## the reaction CH2CH* → CH2* + CH* on Mo/N-terminated β-Mo2N(001)
RPBE//rev-vdW-DF2 results
remark: not checked against measurements
ΔE$_{rxn}$ (species adsorbed separately): -0.52 eV

## H interstitial near the interfaces of a ZrO$_2$/SiO$_2$/Si(001) gate stack, 1.0 Å into the Si from interface 1, the upper (001) face of Si against SiO2, bonded to 2 Si at charge +1, bonded to 1 Zr at charge -1
HSE06 results
remark: one site in one model; its depth differs with its charge; this method missed its lab check; includes rebonding
ΔQ = (Σ m$_i$ ΔR_i²)^½ between charge states +1 and -1: 10.2 amu^½ Å